First-principles data

- SSeSn (space group C2/c, no. 15), ultrathin sheet, 3L: HISS EA 5.08 eV
- AlGa₃PSb₃ (11-20) (space group P3m1, no. 156), t_film = 6.3 Å: HSE EA 4.38 eV
- Ga₂InN₄Sc (010) (space group C2/m, no. 12), t_film = 6.3 Å: DFT-LDA EA 4.40 eV
- Cd₂Rb₂SSe₂ (110) (space group C2/m, no. 12), t_film = 12.2 Å: GGA-PBEsol EA 2.41 eV